First-principles data

| formula | case | theory | remark | result |
|---|---|---|---|---|
| free-standing (101) slab of polar orthorhombic (Pca21) Hf<sub>0.5</sub>Zr<sub>0.5</sub>O<sub>2</sub> with 8 cation layers | polarization along the c axis, alternating Hf/Zr layers, coverage of 4 H<sub>2</sub>O per 37 Å² on each surface | r2SCAN+rVV10 | not checked against measurements; it may have no barrier to the lower form; only metastable | effective coordination number (ECoN) of cation layer 7 from the positive polar face 6.6; effective coordination number (ECoN) of cation layer 8 from the positive polar face 6.5 |
| a free-standing (011) film of 8 cation layers cut from polar orthorhombic (Pca21) ZrO2 | polar axis c, at +3% biaxial strain, with 1 × (OH⁻ added on the positive face and H⁺ added on the negative face) per 40 Å² cell | r2SCAN+rVV10 | not checked against measurements | effective coordination number (ECoN) of cation layer 7 from the positive polar face 6.5; effective coordination number (ECoN) of cation layer 8 from the positive polar face 5.1 |
| free-standing (011) slab of polar orthorhombic (Pca21) HfO<sub>2</sub> with 12 cation layers | c-axis polarization, 37 Å² cell, 3 H<sub>2</sub>O added to each surface, 1 H⁺ relocated from the positively poled to the negatively poled surface | r2SCAN+rVV10 | not checked against measurements | effective coordination number (ECoN) of cation layer 7 from the positive polar face 6.8; effective coordination number (ECoN) of cation layer 8 from the positive polar face 6.8; effective coordination number (ECoN) of cation layer 9 from the positive polar face 6.8; effective coordination number (ECoN) of cation layer 10 from the positive polar face 6.8; effective coordination number (ECoN) of cation layer 11 from the positive polar face 6.8; effective coordination number (ECoN) of cation layer 12 from the positive polar face 6.3 |